Ru₆NbTa₂Ti₃ (P4mm, No. 99) was studied in HSE12s, where its density of states within about 0.4 eV of the Fermi level equals 0.635 states/eV per atom.
A neutral Zn-on-Co antisite in Co2ZnSn4 (R-3m) (28-atom cell) was studied in DFT (PBEsol), where its density of states within about 0.4 eV of the Fermi level equals 0.491 states/eV per atom.
Within BLYP, MoZrSi (Pnma, No. 62) is found to have a density of states within about 0.4 eV of the Fermi level of 0.489 states/eV per atom.
A neutral V_Zr center (site 2 of 2) in AlZn₂Pd₃Zr₃ (Amm2, No. 38) (27-atom supercell) was studied in r2SCAN meta-GGA, where its density of states within about 0.4 eV of the Fermi level equals 0.667 states/eV per atom.
Pb₄NaB₃N₆ (Im3̄m, No. 229) was studied in r2SCAN meta-GGA, where its density of states within about 0.4 eV of the Fermi level equals 0.088 states/eV per atom, its shear modulus (Hill average) equals 36.26 GPa, its Young's modulus (Hill average) equals 94.82 GPa, its elastic constant C11 equals 130.9 GPa, its elastic constant C12 equals 57.69 GPa and its elastic constant C44 equals 36.03 GPa.
AgSc₃Mg₄ (P4/mmm, No. 123) was studied in r²SCAN+D3(BJ)-ATM, where its density of states within about 0.4 eV of the Fermi level equals 0.770 states/eV per atom.
A neutral Rh_Nb center (site 1 of 3) in RhNb₇ (R3̄m, No. 166) (32-atom supercell) was studied in DFT-LDA, where its density of states within about 0.4 eV of the Fermi level equals 0.905 states/eV per atom.
Within vdW-DF3-opt2, Al₄Co₂TaTi (Pmm2, No. 25) is found to have a density of states within about 0.4 eV of the Fermi level of 0.533 states/eV per atom.